compound, case, functional, remark, result
gas-phase reaction GeCl3(Me-amd) → GeCl3 + Me-amd, "Me-amd: N,N'-dimethylacetamidinato", ωB97M(2)//PBE0-D3(BJ), not checked against measurements, enthalpy of bond dissociation at 298 K 336.2 kJ mol⁻¹
the gas-phase reaction BiMe2(OMe) → BiMe2 + OMe, -, ωB97M-V//PBE0-D3(BJ), not checked against measurements, enthalpy of bond dissociation at 298 K 243.9 kJ mol⁻¹; ΔGr at 298 K and 1 bar 195 kJ mol⁻¹; ΔGr at 500 K and 1 bar 161 kJ mol⁻¹; ΔGr at 700 K and 1 bar 127 kJ mol⁻¹
gas-phase reaction W(O)Et4 → W(O)Et3 + Et, -, ωB97M(2)//PBE0-D3(BJ), -, enthalpy of bond dissociation at 298 K 193.1 kJ mol⁻¹
gas-phase reaction RhCp(CO)(SMe2) → RhCp(SMe2) + CO, -, CCSD(T)//PBE0-D3(BJ), not checked against measurements; a ground state's spin is unsure, enthalpy of bond dissociation at 298 K 238.8 kJ mol⁻¹
the gas-phase reaction LaCl2(NH2) → LaCl2 + NH2, -, PBE0-D3(BJ), not checked against measurements, enthalpy of bond dissociation at 298 K 406.7 kJ mol⁻¹; entropy change of the reaction at 298 K and 1 bar 145 J/(mol K)
gas-phase reaction BiCl2(NH2) → BiCl2 + NH2, -, PBE0-D3(BJ), not checked against measurements, enthalpy of bond dissociation at 298 K 230.4 kJ mol⁻¹; entropy change of the reaction at 298 K and 1 bar 148 J/(mol K)
gas-phase reaction PtI3 → PtI2 + I, -, ωB97M(2)//PBE0-D3(BJ), not checked against measurements; spin-orbit coupling is treated only roughly, enthalpy of bond dissociation at 298 K 136.2 kJ mol⁻¹
the gas-phase reaction LaCl2(NHMe) → LaCl2 + NHMe, -, r2SCAN-D4//PBE0-D3(BJ), not checked against measurements, enthalpy of bond dissociation at 298 K 366.3 kJ mol⁻¹